Simulation summary

Q: What does r2SCAN+rVV10 give for the reaction C2H5S* + H2 → EtSH + H* at a full inhibitor layer of ethanethiol (bound by EtSH → C2H5S* + ½ H2; 5.0 per nm²) on bare TiN(100) (1.78 nm² cell) (remark: this method missed its lab check on layers' densities and losses)?
A: The reaction energy from the separated reactants to the separated products is 1.62 eV.

Q: What does r2SCAN+rVV10 give for tricarbonyl(cycloheptatriene)molybdenum adsorbed on a full inhibitor layer of ethanol (bound by EtOH → C2H5O* + ½ H2; 6.7 per nm²), less one molecule per cell, on clean (110) facet of W (1.48 nm² supercell) (remark: not checked against measurements; it binds more strongly between the inhibitors; the reference layer relaxed to a lower form)?
A: The ΔE_ads for the molecularly adsorbed state (negative = stable) is -0.53 eV.